Computed values

compound; system; theory; result
silicon nitride cluster model Si(NH2)2F-NH2 in the second intermediate state of its Si–N bond-breaking reaction with H3PO4 in water; "3 further explicit waters, etchant at 1 mol/L, associative path; at this point: adduct"; B3LYP-D4/C-PCM; "Si–N distance to the leaving group 1.924 angstrom; d(Si–O) of the new bond 1.655 angstrom; ∠(new bond, bond to LG) 91 deg"
the third transition state in the aqueous cleavage of the Si-N bond of Si(NHSiH3)3-NH2 (a cluster model of silicon nitride) by water (helped by H3PO4); "3 further explicit waters, etchant at 1 mol/L, associative path; at this point: Si-O forms"; B3LYP-D4/C-PCM; "Si–N distance to the leaving group 1.982 angstrom; imaginary frequency (absolute value) 66 cm-1; forming Si–O bond distance 3.001 angstrom; angle of the bond being formed to the leaving-group bond 89 deg"
the transition state of the gas-phase reaction Si(CH3)2(N(CH3)2)2 + Si(OH)(NH2)3 → Si(CH3)2(N(CH3)2)(OSi(NH2)3) + HN(CH3)2; "singlet path; second reactant: a molecular model of a silanol on nitride; surface modeled: silicon nitride"; ωB97X-D3(BJ); "length of the Si-N bond being cleaved 1.90 angstrom; Mayer bond order for the Si-N bond being cleaved 0.73; length of the H-O bond being cleaved 1.56 angstrom; Mayer bond order for the H-O bond being cleaved 0.18; forming Si–O bond length 2.35 angstrom; Mayer bond order of the developing silicon–oxygen bond 0.30"
second transition state in the aqueous cleavage of the Si-N bond of Si(OH)3-NHSiH3 (a cluster model of silicon nitride) by water (helped by acetic acid); "3 further explicit waters, etchant at 1 mol/L, associative path; at this point: H transfer"; B3LYP-D4/C-PCM; "Si–N distance to the leaving group 2.004 angstrom; imaginary frequency (absolute value) 716 cm-1"
first intermediate in the NH3-assisted hydrolysis of the Si-N bond of the silicon nitride cluster model Si(OH)3-NHSiH3 in aqueous solution; "3 further explicit waters, etchant at 1 mol/L, associative path; at this point: adduct"; B3LYP-D4/C-PCM; Si–N distance to the leaving group 1.745 angstrom
intermediate in the aqueous cleavage of the Si-N bond of Si(NH2)3-NH2 (a cluster model of silicon nitride) by water (helped by NH4⁺); "3 further explicit waters, etchant at 1 mol/L, associative path; at this point: adduct"; B3LYP-D4/C-PCM; "Si–N distance to the leaving group 2.077 angstrom; d(Si–O) of the new bond 1.758 angstrom; ∠(new bond, bond to LG) 176 deg"
first transition state in the aqueous cleavage of the Si-N bond of Si(NH2)F2-NHSiH3 (a cluster model of silicon nitride) by acid hydrolysis with H3O⁺; "3 further explicit waters, etchant at 1 mol/L, associative path; at this point: Si-O forms"; B3LYP-D4/C-PCM; "Si–N distance to the leaving group 1.662 angstrom; imaginary frequency (absolute value) 107 cm-1; forming Si–O bond distance 3.190 angstrom; angle of the bond being formed to the leaving-group bond 78 deg"
the third transition state in the aqueous cleavage of the Si-N bond of Si(NH2)F2-N(SiH3)2 (a cluster model of silicon nitride) by HF2⁻; "3 further explicit waters, etchant at 1 mol/L, associative path; at this point: Si-O forms"; B3LYP-D4/C-PCM; "Si–N distance to the leaving group 1.739 angstrom; imaginary frequency (absolute value) 71 cm-1; forming Si–O bond distance 3.050 angstrom; angle of the bond being formed to the leaving-group bond 180 deg"
third transition state in the aqueous cleavage of the Si-N bond of Si(NH2)3-NH2 (a cluster model of silicon nitride) by HF with acetic acid; "3 further explicit waters, etchant at 1 mol/L, its parts already together, associative path; at this point: Si-O forms"; B3LYP-D4/C-PCM; "Si–N distance to the leaving group 1.934 angstrom; imaginary frequency (absolute value) 54 cm-1; forming Si–O bond distance 2.880 angstrom; angle of the bond being formed to the leaving-group bond 83 deg"
intermediate in the aqueous cleavage of the Si-N bond of Si(OH)3-N(SiH3)2 (a cluster model of silicon nitride) by HF with H3O⁺; "3 further explicit waters, etchant at 1 mol/L, its parts already together, associative path; at this point: adduct"; B3LYP-D4/C-PCM; "Si–N distance to the leaving group 2.011 angstrom; d(Si–F) of the new bond 1.694 angstrom; ∠(new bond, bond to LG) 179 deg"
fifth intermediate in the aqueous cleavage of the Si-N bond of Si(NH2)3-NHSiH3 (a cluster model of silicon nitride) by acid hydrolysis with H3O⁺; "3 further explicit waters, etchant at 1 mol/L, associative path; at this point: adduct"; B3LYP-D4/C-PCM; Si–N distance to the leaving group 1.936 angstrom
first intermediate in the HF-assisted hydrolysis of the Si-N bond of the silicon nitride cluster model SiF3-N(SiH3)2 in aqueous solution; "3 further explicit waters, etchant at 1 mol/L, associative path; at this point: adduct"; B3LYP-D4/C-PCM; Si–N distance to the leaving group 1.730 angstrom
fifth transition state in the aqueous cleavage of the Si-N bond of Si(NH2)2F-NHSiH3 (a cluster model of silicon nitride) by acetic acid; "3 further explicit waters, etchant at 1 mol/L, associative path; at this point: H transfer"; B3LYP-D4/C-PCM; "Si–N distance to the leaving group 1.894 angstrom; imaginary frequency (absolute value) 492 cm-1"
fourth transition state in the aqueous cleavage of the Si-N bond of Si(NH2)2F-NHSiH3 (a cluster model of silicon nitride) by HF2⁻; "4 further explicit waters, etchant at 1 mol/L, associative path; at this point: H transfer"; B3LYP-D4/C-PCM; "Si–N distance to the leaving group 1.915 angstrom; imaginary frequency (absolute value) 1016 cm-1"
the third intermediate in the aqueous cleavage of the Si-N bond of Si(NH2)3-N(SiH3)2 (a cluster model of silicon nitride) by F⁻ with NH4⁺; "3 further explicit waters, etchant at 1 mol/L, its parts already together, associative path; at this point: adduct"; B3LYP-D4/C-PCM; Si–N distance to the leaving group 1.853 angstrom
second transition state in the aqueous cleavage of the Si-N bond of SiH2(NH2)-NHSiH3 (a cluster model of hydrogen-rich nitride or polysilazane) by HF with H3O⁺; "3 further explicit waters, etchant at 1 mol/L, its parts already together, associative path; at this point: 4 H transfers"; B3LYP-D4/C-PCM; "Si–N distance to the leaving group 1.822 angstrom; imaginary frequency (absolute value) 534 cm-1"
first transition state in the aqueous cleavage of the Si-N bond of Si(NHSiH3)(OSiH3)(OH)-NHSiH3 (a cluster model of silicon oxynitride) by HF2⁻; "3 further explicit waters, etchant at 1 mol/L, associative path; at this point: Si-F forms"; B3LYP-D4/C-PCM; "Si–N distance to the leaving group 1.715 angstrom; imaginary frequency (absolute value) 98 cm-1; forming Si–F bond distance 2.283 angstrom; angle of the bond being formed to the leaving-group bond 82 deg"
intermediate in the aqueous cleavage of the Si-N bond of Si(OH)3-N(SiH3)2 (a cluster model of silicon nitride) by OH⁻ with N(CH3)4⁺; "3 further explicit waters, etchant at 1 mol/L, its parts already together, associative path; at this point: adduct"; B3LYP-D4/C-PCM; Si–N distance to the leaving group 1.773 angstrom
second intermediate in the aqueous cleavage of the Si-N bond of Si(CH3)(NH2)2-NHSiH3 (a cluster model of SiCN) by water (helped by H3PO4); "3 further explicit waters, etchant at 1 mol/L, associative path; at this point: adduct"; B3LYP-D4/C-PCM; "Si–N distance to the leaving group 1.758 angstrom; d(Si–O) of the new bond 1.671 angstrom; ∠(new bond, bond to LG) 118 deg"
gaseous Si(NMe2)(OMe)2⁻; singlet, anion of: (dimethylamido)dimethoxosilicon; ωB97X-D3(BJ); "Si–N distance 1.796 angstrom; center-to-ligand d_min(Si–O) 1.741 angstrom; max. central atom-ligand distance d(Si-O) 1.752 angstrom; N–Si–O angle 98 deg; angle O-Si-O 94 deg"
fifth intermediate in the aqueous cleavage of the Si-N bond of Si(NH2)3-NHSiF3 (a cluster model of silicon nitride) by water (helped by H3PO4); "3 further explicit waters, etchant at 1 mol/L, associative path; at this point: adduct"; B3LYP-D4/C-PCM; "Si–N distance to the leaving group 2.058 angstrom; d(Si–O) of the new bond 1.673 angstrom; ∠(new bond, bond to LG) 82 deg"
first transition state in the aqueous cleavage of the Si-N bond of Si(NH2)2F-NHSiH3 (a cluster model of silicon nitride) by water; "4 further explicit waters, in pure water, associative path; at this point: Si-O forms"; B3LYP-D4/C-PCM; "Si–N distance to the leaving group 1.712 angstrom; imaginary frequency (absolute value) 52 cm-1; forming Si–O bond distance 2.500 angstrom; angle of the bond being formed to the leaving-group bond 80 deg"
second TS of aqueous Si–N bond scission by the HF/H3O⁺ pair in Si(NH2)3-NHCH3 (a molecular model of SiCN); "3 further explicit waters, etchant at 1 mol/L, its parts already together, associative path; at this point: 3 H transfers"; B3LYP-D4/C-PCM; "Si–N distance to the leaving group 1.893 angstrom; imaginary frequency (absolute value) 630 cm-1"
first transition state in the aqueous cleavage of the Si-N bond of Si(NH2)2-NH in the ring Si(NH2)2NH(SiH2NH)2 (a cluster model of silicon nitride) by acid hydrolysis with H3O⁺; "3 further explicit waters, etchant at 1 mol/L, associative path; at this point: Si-O forms"; B3LYP-D4/C-PCM; "Si–N distance to the leaving group 1.713 angstrom; imaginary frequency (absolute value) 121 cm-1; forming Si–O bond distance 2.292 angstrom; angle of the bond being formed to the leaving-group bond 82 deg"